DFT results

Calculations on Hf on Al's site next to Sc on Al's site in wurtzite AlN (P63mc) (charge -1, spin 1, about Cs symmetry, nucleus: N with 2 Al at 1.80 Å, 1 Hf at 2.05 Å and 1 Sc at 2.15 Å, 2.05 Å from the atom with the most spin) with HSE06 yield a principal ¹⁴N hyperfine value (smallest in size) of -0.59 MHz, a principal ¹⁴N hyperfine value (middle in size) of -1.03 MHz, a principal ¹⁴N hyperfine value (largest in size) of -3.36 MHz and a core-polarization part of the isotropic ¹⁴N hyperfine coupling of -0.40 MHz.